Computed values

According to PBEsol on HSE06 geometries, Re_Si in Si (charge 0, spin 1/2, about D2d symmetry, nucleus: Si with 4 Si at 2.35 to 2.36 Å, 4.52 Å from the atom with the most spin, mean of 4 alike) (remark: another electronic state than HSE06's; not a gapped ground state in this method) has a spin density integrated over the atom's Voronoi cell of 0.004 electrons.